First-principles data

- Ta3WIr4 in No. 47, Pt_Ir (next to 4 Ir, 6 Ta and 2 W), 1-in-16 replacement: PBEsol D(E) averaged from about 0.4 eV below to about 0.4 eV above E_F 0.633 states/eV per atom
- (111)-oriented RhPt3 surface in No. 221, 4.5 Å thin film: WC (remark: doubtful) D(E) averaged from about 0.2 eV below to about 0.2 eV above E_F 2.260 states/eV per atom
- RbBr2Cl in No. 2: HISS computed largest spacing between adjacent energy levels near the Fermi level 4.115 eV, computed energy separation between the highest filled and lowest empty states 4.115 eV
- La2BiTe in No. 166: r2SCAN D(E) averaged from about 0.2 eV below to about 0.2 eV above E_F 0.481 states/eV per atom, ⟨v_F⟩ 5.581 10⁵ m/s
- (110)-oriented La2H5 surface in No. 141, 7.8 Å thin film: PBEsol slab thickness d between the centres of the outermost atoms 6.089 Å, minimum nearest-neighbour distance 2.262 Å
- MnGa4 in No. 166, Ta_Mn, 1-in-6 replacement: optPBE-vdW D(E) averaged from about 0.4 eV below to about 0.4 eV above E_F 0.341 states/eV per atom, spin polarization ratio near the Fermi energy 6.10 %, net spin magnetic moment per cell 0.633 Bohr magnetons, highest spin moment of any atom 0.831 Bohr magnetons
- (100)-oriented ramsdellite TiO2 surface in No. 62, 4.7 Å thin film: HSE06 E_vac − E_VBM 9.2 eV [lab value: TiO2 (anatase, I41/amd): ionisation energy 7.3 eV (valence band maximum relative to vacuum)]
- RuCoCu2Al5 in No. 44: MS-PBEl computed E_gap 0.0 eV